Compound  Symmetry  Case  Method  Result
V6IrAl  Pm-3  Ag substituting for Ir, 1 in 4  HSE06  density of states within about 0.4 eV of the Fermi energy 0.701 states/eV per atom
scandium chromium copper carbide (Sc₄CrCuC₄)  Cm, no. 8  -  MACE-MPA-0 (machine-learned potential)  G_VRH 67.51 GPa; Hill Young's modulus EH 170.5 GPa; highest Γ-point phonon frequency of the simulation cell 709.3 cm⁻¹; mixing energy relative to Sc₂CuC₂ and Sc₂CrC₂ in the C2/m structure -47.95 meV atom⁻¹; Poisson's ratio (Hill) 0.263; vL (polycrystal) 7.038 km/s